| formula | space group | case | functional | result |
|---|---|---|---|---|
| TiTaRu2Al2 | #25 | - | PBEsol | lattice parameter a 3.085 Å; lattice constant b 4.319 Å; lattice constant c 13.28 Å |
| NbWMo2S8 | #25 | As substituting for S (next to 1 Mo and 2 Nb), 1 in 16 | vdW-DF-C09 | density of electronic states g(E) within roughly 0.4 eV on either side of the Fermi level 0.320 states/eV per atom |
| TaWMo2 | #35 | (010) surface plane, 11.4 Å film | r²SCAN | electron work function 4.7 eV |
| HfTi3O8 | Cmmm | N substituting for O (site 2 of 3), 12.5% N | PBEsol | net spin magnetization integrated over the cell 1 μ_B |